{"formula": "free-standing (010) slab of monoclinic (P21/c) Hf₀.₅Zr₀.₅O₂ with 6 cation layers", "case": "hafnium and zirconium occupying alternate planes, 1 HF added to each face of the 27 Å² cell", "xc": "r²SCAN+rVV10", "remark": "not checked against measurements; sensitive to the arrangement of H; the k-mesh can miss a band edge", "depth of the bulk conduction band minimum below the mean vacuum level of the two faces [eV]": 3.58}
{"formula": "t-HfO₂ (110) slab in vacuum (P42/nmc, 6 cation layers)", "case": "Miller indices referred to a 3.6 × 3.6 × 5.2 Å cell, 1 HF adsorbed per 26 Å² surface cell on each side", "xc": "r²SCAN+rVV10", "remark": "not checked against measurements; it may have no barrier to the lower form; sensitive to the arrangement of H; only metastable; the k-mesh can miss a band edge", "depth of the bulk conduction band minimum below the mean vacuum level of the two faces [eV]": 3.02}
{"formula": "a free-standing (-101) film of 8 cation layers cut from monoclinic (P21/c) ZrO2", "case": "with 1 × (O replaced by 2 Cl) on each face per 35 Å² cell", "xc": "r²SCAN+rVV10", "remark": "not checked against measurements; the k-mesh can miss a band edge", "depth of the bulk conduction band minimum below the mean vacuum level of the two faces [eV]": 4.86}